Simulation summary

Formula, Symmetry, System, Functional, Density of states within about 0.4 eV of the Fermi energy [states/eV per atom]
Ta2WMoN4, No. 10, "neutral Ta vacancy defect (VTa) (site 2 of 2), 32-atom simulation cell", DFT (PBEsol), 0.359